Computed values

* bare Pt(111) surface, one impact of a neutral 6.8 eV Xe atom, incident at 45° from the normal, on a line that passes 1.72 Å from Pt at the top and 1.99 Å from Pt at the top, slab at 0 K: r2SCAN molecular dynamics (remark: one trajectory, not a mean) greatest depth of the Xe (below the host's highest atom, negative above it) -1.95 Å, closest approach of the projectile to any Pt atom 2.23 Å, greatest recoil energy of any of the slab's Pt atoms 0.96 eV